Computed values

We ran DFT (LDA) on Ir3PdSn4 (space group P21/c) and found that its density ρ is 12.71 g/cm³, its signed distance to the hull of all other phases (positive above) is 1 meV atom⁻¹ and its total DOS at the Fermi energy is 0.40 per eV per atom.

We ran DFT (r2SCAN) on CaLaRu4Si4 (space group P4/mmm) and found that its density ρ is 6.64 g/cm³, its signed distance to the hull of all other phases (positive above) is 4 meV atom⁻¹, its E$_{coh}$ is 5.85 eV per atom and its total DOS at the Fermi energy is 0.44 per eV per atom.

We ran DFT (r2SCAN) on MgN$_{3}$Zr$_{2}$ (space group I4/mmm, No. 139) and found that its density ρ is 5.94 g/cm³, its signed distance to the hull of all other phases (positive above) is 23 meV atom⁻¹, its E$_{coh}$ is 6.30 eV per atom and its total DOS at the Fermi energy is 0.17 per eV per atom.

We ran DFT (r2SCAN) on ordered Mg$_{0.8}$Cd$_{0.2}$O (space group C2/m, No. 12) and found that its density ρ is 4.75 g/cm³, its signed distance to the hull of all other phases (positive above) is 58 meV atom⁻¹ and its E$_{coh}$ is 4.78 eV per atom.

We ran DFT (r2SCAN) on AlCrO$_{3}$ (space group P6$_{3}$/mmc, No. 194) and found that its density ρ is 4.46 g/cm³, its signed distance to the hull of all other phases (positive above) is 38 meV atom⁻¹ and its E$_{coh}$ is 5.95 eV per atom.

When Cs$_{2}$MgS$_{2}$ (space group Ibam, No. 72) is calculated with r2SCAN+rVV10, the density ρ is 3.59 g/cm³, the signed distance to the hull of all other phases (positive above) is -34 meV atom⁻¹ and the E$_{coh}$ is 3.45 eV per atom.

We ran DFT (r2SCAN) on AcGe$_{3}$ (space group R-3m, No. 166) and found that its density ρ is 7.79 g/cm³, its signed distance to the hull of all other phases (positive above) is 118 meV atom⁻¹, its E$_{coh}$ is 4.20 eV per atom and its total DOS at the Fermi energy is 0.45 per eV per atom.

We ran DFT (r2SCAN) on Cd$_{3}$O$_{2}$S (space group Cc, No. 9) (spin-unpolarized) and found that its density ρ is 5.91 g/cm³ and its E$_{coh}$ is 2.99 eV per atom.

When MgZn8P2Se6 (space group Imm2) is calculated with r2SCAN+rVV10, the density ρ is 4.93 g/cm³, the signed distance to the hull of all other phases (positive above) is 48 meV atom⁻¹ and the E$_{coh}$ is 2.96 eV per atom.

We ran DFT (r2SCAN) on CaN$_{4}$Y$_{4}$ (space group P2/m, No. 10) and found that its density ρ is 4.94 g/cm³, its signed distance to the hull of all other phases (positive above) is 120 meV atom⁻¹, its E$_{coh}$ is 5.81 eV per atom and its total DOS at the Fermi energy is 0.21 per eV per atom.

When Hf8Ti24CuC20S16 (space group P3m1) is calculated with DFT (r2SCAN), the density ρ is 6.13 g/cm³, the signed distance to the hull of all other phases (positive above) is 75 meV atom⁻¹, the E$_{coh}$ is 6.58 eV per atom and the total DOS at the Fermi energy is 0.29 per eV per atom.

We ran r2SCAN+D4 on Bi$_{2}$Ge$_{3}$Se$_{6}$ (space group R-3m, No. 166) and found that its density ρ is 6.53 g/cm³ and its signed distance to the hull of all other phases (positive above) is 53 meV atom⁻¹.

Experiment gives CoS2 (cattierite, Pa-3) a density of 4.8 g/cm³. We ran r2SCAN+rVV10 on CoS$_{2}$ (space group P4$_{2}$/nmc, No. 137) and found that its density ρ is 3.55 g/cm³, its signed distance to the hull of all other phases (positive above) is 483 meV atom⁻¹, its E$_{coh}$ is 3.74 eV per atom and its total DOS at the Fermi energy is 0.69 per eV per atom.

We ran DFT (r2SCAN) on ZrGeSb (space group P4/nmm) and found that its density ρ is 7.46 g/cm³, its E$_{coh}$ is 4.69 eV per atom and its total DOS at the Fermi energy is 0.318 per eV per atom.

We ran r2SCAN+rVV10 on B$_{2}$LaOs$_{2}$ (space group I4/mmm, No. 139) and found that its density ρ is 11.06 g/cm³, its signed distance to the hull of all other phases (positive above) is 96 meV atom⁻¹, its E$_{coh}$ is 7.20 eV per atom and its total DOS at the Fermi energy is 0.53 per eV per atom.

When PtSc2Te2 (space group P-3m1) is calculated with DFT (r2SCAN), the density ρ is 6.33 g/cm³, the E$_{coh}$ is 4.69 eV per atom and the total DOS at the Fermi energy is 0.224 per eV per atom.

We ran r2SCAN+rVV10 on Ba$_{4}$HfO$_{12}$Pt$_{2}$Ti (space group R3m, No. 160) and found that its density ρ is 7.97 g/cm³, its signed distance to the hull of all other phases (positive above) is -4 meV atom⁻¹ and its E$_{coh}$ is 6.04 eV per atom.

We ran DFT (r2SCAN) on CVW (space group Pna2$_{1}$, No. 33) and found that its density ρ is 11.75 g/cm³, its signed distance to the hull of all other phases (positive above) is 74 meV atom⁻¹, its E$_{coh}$ is 7.10 eV per atom and its total DOS at the Fermi energy is 0.52 per eV per atom.

We ran DFT (r2SCAN) on Ti2IrO6 (space group Pmma) and found that its density ρ is 6.74 g/cm³, its signed distance to the hull of all other phases (positive above) is 31 meV atom⁻¹, its E$_{coh}$ is 6.23 eV per atom and its total DOS at the Fermi energy is 0.18 per eV per atom.

When CrSi$_{4}$Tc$_{8}$W$_{3}$ (space group Pm-3m, No. 221) is calculated with DFT (r2SCAN), the density ρ is 11.28 g/cm³, the signed distance to the hull of all other phases (positive above) is -3 meV atom⁻¹, the E$_{coh}$ is 6.33 eV per atom and the total DOS at the Fermi energy is 0.50 per eV per atom.

When In6Al6SbAs11 (space group P1) is calculated with r2SCAN+rVV10, the density ρ is 4.84 g/cm³, the signed distance to the hull of all other phases (positive above) is 16 meV atom⁻¹ and the E$_{coh}$ is 3.57 eV per atom.

We ran r2SCAN+U on Cu$_{2}$Ni$_{4}$O$_{12}$Te$_{3}$ (space group P-1, No. 2) and found that its density ρ is 5.91 g/cm³ and its signed distance to the hull of all other phases (positive above) is 43 meV atom⁻¹.

When As$_{22}$La$_{27}$Te$_{7}$ (space group C2/m, No. 12) (spin-unpolarized) is calculated with r2SCAN+rVV10, the density ρ is 5.93 g/cm³, the E$_{coh}$ is 5.36 eV per atom and the total DOS at the Fermi energy is 0.085 per eV per atom.

When V2Ga2C (space group P-3m1) is calculated with DFT (r2SCAN), the density ρ is 6.56 g/cm³, the E$_{coh}$ is 4.87 eV per atom and the total DOS at the Fermi energy is 0.779 per eV per atom.